Simulation summary

| Crystal | Space group | Method | Result |
|---|---|---|---|
| quaternary Heusler MnCoNiSn | - | PBEsol | phonon-limited resistivity at 300 K along the best direction 8.50 μΩ cm; mean spin polarisation of a current that phonons alone scatter 90 %; size of the mean spin polarisation of a current that phonons alone scatter 90 %; largest spin polarisation along any direction of a current that phonons alone scatter 90 % |
| cubic LiPtIn₂ | Fm3̄m, No. 225 | PBEsol | phonon-limited resistivity at 300 K along the best direction 10.82 μΩ cm; ratio of the highest to the lowest resistivity by direction 1.00; phonon-limited resistivity at 77 K by Ziman's formula 2.31 μΩ cm; rise of the phonon-limited resistivity with temperature at 300 K 0.35 % per K; Drude lifetime of the electrons at 300 K 9.2 fs; plasma energy in PBEsol 7.02 eV |
| TaH | Cccm | PBEsol | phonon-limited resistivity at 300 K along the best direction 8.18 μΩ cm; ratio of the highest to the lowest resistivity by direction 1.31; phonon-limited resistivity at 77 K by Ziman's formula 1.50 μΩ cm; rise of the phonon-limited resistivity with temperature at 300 K 0.37 % per K; Drude lifetime of the electrons at 300 K 15.8 fs; plasma energy in PBEsol 5.88 eV |
| Y2SiBr | P63/mmc | PBEsol | phonon-limited resistivity at 300 K along the best direction 25.38 μΩ cm; ratio of the highest to the lowest resistivity by direction 9.47; phonon-limited resistivity at 77 K by Ziman's formula 6.37 μΩ cm; rise of the phonon-limited resistivity with temperature at 300 K 0.36 % per K; Drude lifetime of the electrons at 300 K 11.3 fs; plasma energy in PBEsol 3.45 eV |